First-principles data

GGA-PBEsol predicts that a (001)-oriented surface of F6 Ti1 Y1 (Fm-3m) (12.4 Å thick layer) has a magnetic moment per atom of 0.12 μ_B/atom.
HSE06 hybrid DFT predicts that Ga1 O2 P1 S2 (P1) has a calculated largest spacing between adjacent energy levels near the Fermi level of 4.316 eV and a calculated ε(lowest unoccupied) − ε(highest occupied) of 4.316 eV.
HISS predicts that a (101)-oriented surface of Hf2 Si2 W1 (P4/mbm) (13.0 Å thick layer) has a calculated energy band gap of 0.00 eV.
HSE06 hybrid DFT predicts that LaScAl4 (C2/m) has a density of states within about 0.4 eV of the Fermi energy of 0.452 states/eV per atom.
rMS-RPBEl gives the (110) surface of TiTaMnIr (F-43m) (8.7 Å film) (remark: doubtful) a magnetic moment per atom of 0.07 μ_B/atom.
GGA-PBEsol gives Ga3AlPSb3 (P3m1) an average volume per atom of 26.3 Å³/atom.
PET-OMAD-S (machine-learned potential) predicts that neutral V$_{Hf}$ in Hf1 N6 Zr5 (P-6m2) (48-atom supercell, elemental reference states) has a formation enthalpy of 5.04 eV.
OFR2 predicts that Pt3 S1 Se3 Te2 (P1) has a density of states within about 0.4 eV of the Fermi energy of 0.311 states/eV per atom.
r2SCAN meta-GGA gives Fe4Co3Ni (Pmmm) a magnetic moment per atom of 2.26 μ_B/atom.
r2SCAN meta-GGA predicts that Na2LiRhCl6 (R3) has a lattice parameter a of 6.436 Å and a c lattice constant of 19.78 Å.
MS-B86bl predicts that neutral Cd$_{Zr}$ in Cd1 Zr1 (P4/nmm) (supercell size: 36 atoms) has a density of states within about 0.4 eV of the Fermi energy of 0.706 states/eV per atom.
HSE12 predicts that a (110)-oriented surface of Al4 Ni1 Pt1 Ru2 (P4/mmm) (4.3 Å thick layer) has a calculated energy band gap of 0.00 eV.